DFT-PBEsol gives perovskite SrTiO3 with 2 Sn for Ti in 8 formula units (one quasi-random cell, stress-free) (remark: not checked against measurements) a ΔE vs. 0.75 SrTiO3 (perovskite) + 0.25 SrSnO3 (perovskite) of 30.3 meV per formula unit.